DFT results

orthorhombic In$_{3}$AsSb$_{2}$ in Cmc2$_{1}$, (100)-oriented surface, 8.7 Å thick layer / r²SCAN / ⟨d$_{NN}$⟩: 2.799 Å / film thickness t from the outermost nuclear positions: 6.369 Å / shortest interatomic distance: 2.665 Å
beta-cristobalite SiO$_{2}$ in I$\bar{4}$2d, neutral vacant silicon site, periodic cell with 24 atoms / GGA-PBEsol / average outward breathing displacement of the defect's nearest neighbours: -0.086 Å / largest displacement of a host atom: 0.297 Å
monoclinic KLiZnTe$_{2}$ in C2/m, (100)-oriented surface, 12.0 Å thick layer / GGA-PBEsol / surface energy: 0.3 J m-2
orthorhombic La$_{3}$Cu in Imm2, (100)-oriented surface, 9.0 Å thick layer / HISS / workfunction: 2.9 eV
hexagonal CaPd$_{4}$Al$_{6}$ in P$\bar{6}$m2, neutral palladium self-interstitial, pure-element reservoirs, 33-atom supercell / r²SCAN / defect formation energy: 0.3 eV
orthorhombic CaMo$_{2}$O$_{4}$ in Cmcm, neutral vacant molybdenum site, periodic cell with 42 atoms / OFR2 / near-Fermi-level density of states (DOS, window half-width ≈ 0.4 eV): 0.373 states/eV per atom
orthorhombic RuCo$_{2}$Ni$_{2}$Al$_{5}$ in Amm2, (010)-oriented surface, 8.0 Å thick layer / vdW-DF2 / workfunction: 5.0 eV
orthorhombic FeMn$_{2}$Co$_{3}$Pt$_{4}$ in Amm2 / PBEsol+DMFT / largest screened d-shell local moment in the paramagnetic phase: 3.812 μ_B / largest instantaneous d-shell moment m$_{inst}$: 3.933 μ_B
SrRh$_{2}$Zn, (11$\bar{2}$0)-cut slab, approximately 11 Å thick, indexed in the ordered unit cell, with Co on the outermost Rh sites / r²SCAN / near-Fermi-level density of states (DOS, window half-width ≈ 0.2 eV): 0.452 states/eV per atom / spin polarisation near the Fermi level: -10.87 % / largest local spin magnetic moment μ$_{spin}$: 1.915 μ_B
monoclinic Pd$_{4}$Cu$_{3}$Sn$_{2}$ in C2/m / HSE / bulk modulus K: 144 GPa
monoclinic Pb$_{4}$SnS$_{3}$Se$_{2}$ in Cm / r2SCAN+rVV10 (remark: doubtful) / m$_{e}$*: 0.22 m_e
trigonal Cd$_{2}$Zn$_{4}$SeTe$_{5}$ in P3m1, neutral tellurium self-interstitial, periodic cell with 36 atoms / MN12-SX / calculated largest gap near E$_{F}$: 1.170 eV / calculated gap between the highest occupied and lowest unoccupied levels: 1.170 eV
triclinic BaSi$_{7}$P$_{10}$ in P1, substitutional selenium on the phosphorus site (site 3 of 10), site fraction 1/20 / SOGGA (remark: doubtful: it includes the strain energy of another functional's geometry) / substitutional energy: 0.3 eV
tetragonal MnCoSe$_{2}$ in P$\bar{4}$m2, freestanding sheet, number of layers: 3 / rVV10 (remark: doubtful) / magnetization M: 0.3 Bohr magnetons per atom
orthorhombic UNiO$_{4}$ in Imma, neutral vacant nickel site, periodic cell with 24 atoms / GGA-PBEsol / average outward breathing displacement of the defect's nearest neighbours: 0.151 Å / largest displacement of a host atom: 0.232 Å
InGeTe3 in P-31m / r2SCAN+D3(BJ) / elastic constant C$_{44}$: 7.95 GPa / Poisson's ratio (Voigt–Reuss–Hill average): 0.256